At the HSE06 level, ordered Sn₀.₅Si₆.₅Pb (space group P4̄2m, #111) (+2.4% (001) biaxial strain, out-of-plane dimension fixed) shows a calculated energy gap of 0.46 eV.
At the TASK level, TiVCr₂N₄ (space group Pmmm, #47) shows a total magnetic moment per atom of 0.94 Bohr magnetons per atom.
According to r2SCANh, SiC (space group P3m1, #156) has a calculated minimum vertical band gap of 3.613 eV. In experiments on SiC (cubic, F-43m), the smallest direct gap is 6.0 eV (300 K).
At the r2SCAN level, ZrW₂CrC₄ (space group R3m, #160) shows a volume of 10.7 A^3/atom.
According to PBEsol, Ge₂Si₇C (space group Imm2, #44) has a modulus of rigidity (Hill average) of 60.15 GPa, an isotropic Young's modulus in the Voigt–Reuss–Hill (VRH) scheme of 150.1 GPa, a Poisson's ratio ν_H in the Hill approximation of 0.247, an estimated Vickers hardness (empirical correlation) of 9.083 GPa, a longitudinal wave speed c_L in a polycrystal of 7.486 km/s and a transverse sound velocity v_t of the polycrystalline aggregate of 4.338 km/s.
According to HSE06, CsRbPb₂Br₆ (space group P4/mmm, #123) has an a of 8.417 Å, a c lattice constant of 5.950 Å, a density ρ of 4.382 g/cm3, a mean NN distance of 3.220 Å, a shortest Cs–neighbor distance in the first coordination shell of 4.208 Å and a distance from Cs to its farthest first-shell neighbor of 4.223 Å.
At the PBEsol level, Mn2Ga5 (space group P4/mbm) (+1.2% biaxial strain in the (110) plane) (remark: doubtful) shows a strain energy per atom of 3.437 meV/atom.
At the GAM level, Ba₄Zr₃O₁₀ (space group I4/mmm, #139) (remark: doubtful) shows a hole eff. mass (directional harmonic avg.) of 1.666 m0.